Computed values

crystal & system & theory & remark & result \\
\hline
O vacancy in the vicinity of the a-SiO$_{2}$/a-HfO$_{2}$ interface & 0.8 Å into the amorphous SiO2 from interface 1, total charge 0, reaction: the O vacancy + H2 → 2 H on its cations & HSE06 hybrid DFT & one path at one site in one model; the bonds that change differ from those named; may include a change elsewhere in the stack; not checked against measurements & relative energy of the initial state (zero: separated neutral site and H$_{2}$ gas molecule) 0.11 eV; E$_{TS}$ relative to neutral site + H$_{2}$(g) 2.87 eV; E$_{FS}$ relative to neutral site + H$_{2}$(g) 0.98 eV \\
O vacancy in the vicinity of the a-InGa$_{3}$Zn$_{2}$O$_{8}$/a-Al$_{2}$O$_{3}$ interface & 4.9 Å into the amorphous InGa3Zn2O8 from interface 1, total charge 0, reaction: the O vacancy + H2 → 2 H on its cations & r2SCAN meta-GGA & one path at one site in one model; not checked against measurements & relative energy of the initial state (zero: separated neutral site and H$_{2}$ gas molecule) 0.29 eV; E$_{TS}$ relative to neutral site + H$_{2}$(g) 1.10 eV; E$_{FS}$ relative to neutral site + H$_{2}$(g) 0.05 eV \\
O vacancy near the interface of amorphous Al$_{2}$O$_{3}$ on bixbyite In$_{2}$O$_{3}$(001) & 5.2 Å into the amorphous Al2O3 from interface 1, total charge 0, reaction: the O vacancy + H2 → 2 H on its cations & r2SCAN meta-GGA & one path at one site in one model; not checked against measurements & relative energy of the initial state (zero: separated neutral site and H$_{2}$ gas molecule) 0.66 eV; E$_{TS}$ relative to neutral site + H$_{2}$(g) 1.46 eV; E$_{FS}$ relative to neutral site + H$_{2}$(g) -0.86 eV \\
V_O defect in the vicinity of the interface between HfO$_{2}$/SiO$_{2}$ and Si$_{0.75}$Ge$_{0.25}$(001) coherently strained to Si & 2.6 Å into the amorphous SiO2 from interface 1, the upper (001) face of Si0.75Ge0.25 against SiO2, total charge 0, reaction: among the atoms of Si-Si + H2, a step that breaks H-H and forms Hf-O, Si-H and Si-H & RPBE & one path at one site in one model; the reactants have a lower arrangement; not checked against measurements & relative energy of the initial state (zero: separated neutral site and H$_{2}$ gas molecule) 0.57 eV \\
intact Zn–O bond near the amorphous HfO$_{2}$/amorphous In$_{3}$GaZn$_{2}$O$_{8}$ interface & 0.4 Å into the amorphous HfO2 from interface 2, total charge 0, reaction: Zn-O + H2 → Zn-H + H-O & HISS & one path at one site in one model; the bonds that change differ from those named; not checked against measurements & relative energy of the initial state (zero: separated neutral site and H$_{2}$ gas molecule) 0.79 eV; E$_{TS}$ relative to neutral site + H$_{2}$(g) 1.87 eV; E$_{FS}$ relative to neutral site + H$_{2}$(g) 0.87 eV \\
ordinary Si–Si bond in the vicinity of the Si(001)/Si$_{4}$O$_{5}$N$_{2}$ interface & 1.0 Å into the Si from interface 1, total charge 0, reaction: Si-Si + H2 → Si-H + H-Si & RPBE & one path at one site in one model; not checked against measurements & relative energy of the initial state (zero: separated neutral site and H$_{2}$ gas molecule) 0.19 eV; E$_{TS}$ relative to neutral site + H$_{2}$(g) 2.39 eV; E$_{FS}$ relative to neutral site + H$_{2}$(g) 0.84 eV \\
regular Si-O bond near the interface of HfO2/SiO2 on Si(001) & 1.7 Å into the amorphous SiO2 from interface 1, the upper (001) face of Si against SiO2, total charge 0, reaction: among the atoms of Si-O + H2, a step that breaks Hf-H and H-H and forms O-H and Si-H & r2SCAN meta-GGA & one path at one site in one model; not checked against measurements & relative energy of the initial state (zero: separated neutral site and H$_{2}$ gas molecule) -0.26 eV; E$_{FS}$ relative to neutral site + H$_{2}$(g) 1.77 eV \\
O vacancy in the vicinity of the a-InGa$_{3}$Zn$_{2}$O$_{8}$/a-HfO$_{2}$ interface & 2.5 Å into the amorphous InGa3Zn2O8 from interface 1, total charge 0, reaction: the O vacancy + H2 → 2 H on its cations & r2SCAN meta-GGA & one path at one site in one model; not checked against measurements & relative energy of the initial state (zero: separated neutral site and H$_{2}$ gas molecule) 0.40 eV; E$_{TS}$ relative to neutral site + H$_{2}$(g) 1.85 eV; E$_{FS}$ relative to neutral site + H$_{2}$(g) 0.45 eV \\